Task: estimate the r2SCAN+U result for LiLa2MnO6 [No. 148].
Answer: formation energy -2.8 eV/atom